rev-vdW-DF2 gives MnS₃Sb (No. 12) a mean distance from the Sb site to its 4 nearest neighbours of 2.720 Å.
rSCAN predicts that TiAl (P4/nmm) has a volume of 16.3 Å³ per atom.